We ran rev-vdW-DF2 on adsorbed CCHCHCCHC on Al/Ru-terminated RuAl(110) and found that its nearest-neighbour C_ads–Ru_surf distance is 1.89 Å, its nearest-neighbour C_ads–Al_surf distance is 1.97 Å, its longest C-C bond length in the adsorbate is 1.47 Å and its longest C–H bond in the adsorbed species is 1.10 Å.
When the gas-phase dissociative electron attachment e⁻ + MoOCl(NEtMe) → MoO(NEtMe) + Cl⁻ is calculated with CCSD(T)//ωB97X-D3(BJ) (remark: not checked against measurements; some of this molecule's thresholds have a large triples correction; a ground state's spin is unsure), the Eth (thermochemical, 0 K) is 0.88 eV.